Compound & Space group & Case & Functional & Remark & Result & measured \\
\hline
Na3TeF & Pm-3m & - & HSE12+SOC & - & atomic volume 20.5 Å³ per atom & - \\
orthorhombic Sc$_{2}$Se$_{3}$ & Immm & +0.5% uniaxial deformation along [010] & revM06 & - & computed E$_{gap}$ 3.03 eV & unstrained Sc2Se3 (Fddd): band gap 2.13 eV \\
TaPd & P4/mmm & - & HSEsol & - & computed E$_{gap}$ 0.00 eV & - \\
ordered In0.25Ga0.25Al0.5P & P-42m, tetragonal & under uniaxial strain of +1.6% in the [001] direction & PBEsol & - & elastic strain energy 1.315 meV atom⁻¹; uniaxial tensile stress (negative in compression) 1.254 GPa & - \\
orthorhombic NbVW & Imma & - & PET-MAD-S 1.6 (machine-learned potential) & without LO-TO splitting & highest phonon wavenumber at q = 0 (without LO–TO splitting) 351 cm-1 & - \\
cubic CsRbTe & F$\bar{4}$3m & - & LDA & - & electron effective mass m* 0.29 m₀ & - \\
rhombohedral NaLiSn$_{2}$Br$_{6}$ & R3 & - & PBEsol & - & ε$_{s}$ 23.4 & - \\
A15 Mo3Sn & Pm-3n & - & PBEsol & without LO-TO splitting & highest phonon wavenumber at q = 0 (without LO–TO splitting) 244 cm-1 & - \\
TaRh2Al & P4/mmm & - & vdW-DF3-opt1 & - & wavenumber of the lowest-lying optical phonon at the Brillouin zone centre (negative if imaginary) 130.3 cm-1 & - \\
monoclinic Cu$_{2}$CdTiS$_{2}$Se$_{2}$ & C2 & - & r²SCAN & - & average nearest-neighbor distance at the 4-coordinate Ti site 2.354 Å & - \\
Pd3Al & P4/mbm & - & HSE12s & - & density of states within about 0.4 eV of the Fermi energy 0.303 states/eV per atom & - \\
monoclinic Ba$_{2}$TcH$_{7}$ & Cm & - & PBEsol & - & smallest first-neighbour distance of hydrogen 1.665 Å; largest H–ligand distance in the first coordination shell 1.970 Å & - \\
rhombohedral CaY$_{2}$SnO$_{6}$ & R3 & biaxially strained by +1.5% in the (10$\bar{1}$0) plane & B3PW91 & - & computed E$_{gap}$ 5.49 eV & - \\
orthorhombic CdLuNO & Pmma & - & r2SCAN+D4 & without LO-TO splitting & highest phonon wavenumber at q = 0 (without LO–TO splitting) 536 cm-1 & - \\
NaKTe & P-62m & - & r²SCAN & - & computed E$_{gap}$ 1.67 eV & - \\
orthorhombic Cu$_{2}$Pt & Cmcm & - & PET-OMat-S (machine-learned potential) & - & atomic volume 13.2 Å³ per atom & - \\
Zn2InN & R-3m & - & SevenNet-l3i5 (machine-learned potential) & - & ΔE$_{f}$ 0.23 eV/atom & - \\
cubic RhCu$_{2}$Al & F$\bar{4}$3m & - & MS-PBEl & - & density of states within about 0.2 eV of the Fermi energy 0.425 states/eV per atom; mean Fermi speed 6.485 10⁵ m/s & - \\
monoclinic Sr$_{2}$LuSbO$_{6}$ & C2/m & - & r²SCAN & - & electron effective mass m* 0.39 m₀ & - \\
trigonal ZrPtS$_{3}$Te & P3m1 & biaxially strained by +0.5% in the (0001) plane & r2SCAN+D3(BJ) & - & strain along the (0001) plane normal -0.482 % & - \\
hexagonal PbTe & P6$_{3}$/mmc & uniaxial ε_[11$\bar{2}$0] = +1.6%, ε$_{⊥}$ = 0 & PBEsol0 & - & computed smallest direct gap 0.911 eV; elastic strain energy 1.630 meV atom⁻¹; uniaxial tensile stress (negative in compression) 0.953 GPa & unstrained PbTe (rocksalt, Fm-3m): smallest direct gap 0.32 eV (300 K, direct) \\
TaCoIr2 & I-4m2 & - & HSE06 & - & wavenumber of the lowest-lying optical phonon at the Brillouin zone centre (negative if imaginary) 88.38 cm-1 & - \\
cubic CrFeCoSi & F$\bar{4}$3m & - & LDA & - & ΔE$_{f}$ -0.36 eV/atom & - \\
orthorhombic IrPt$_{2}$Cu & Pmmm & - & LDA & - & ΔE$_{f}$ 0.02 eV/atom & - \\